First-principles data

Q: What does r2SCAN+rVV10 give for a C atom (in C2H6NSi; bonded to 3 H and N) of the adsorbed product of the step O-SiH(NMe2)2* → O-SiH(NMeCH2)* + HNMe2 (earlier: SiH(NMe2)3 binds at O-H and loses NMe2 as HNMe2) on OH-terminated α-cristobalite SiO2(101) bearing 4.9 single Si–OH groups per square nanometer (coverage 0.61 per nm²) (remark: the product may have lower forms)?
A: The shortest bond length C-H is 1.09 Å, the longest bond length C-H is 1.10 Å, the bond length C-N is 1.46 Å and the height above the adsorbate-free surface's top heavy atom is 1.8 Å.

Q: What does r2SCAN+rVV10 give for a C atom (bonded to 2 H and 2 C) of intact adsorbed EtCOOH on amorphous HfO2 with 6.7 OH per nm² (coverage 0.84 per nm²) (remark: one small patch, and a learned potential made the glass)?
A: The shortest bond length C-H is 1.09 Å, the longest bond length C-H is 1.10 Å, the shortest bond length C-C is 1.50 Å, the longest bond length C-C is 1.52 Å and the height above the adsorbate-free surface's top heavy atom is -0.3 Å.

Task: estimate the r2SCAN+rVV10 result for a C atom (in a molecule with no bond to the surface; bonded to 3 H and N; one of 2 alike) of intact adsorbed SiMe3(NMe2) on Si(100)-(2×1), with one OH and one H on each dimer, and every OH on the same side of the row (coverage 0.85 per nm²).
Answer: shortest bond length C-H 1.09 Å, longest bond length C-H 1.10 Å, bond length C-N 1.46 Å and height above the adsorbate-free surface's top heavy atom 2.1 Å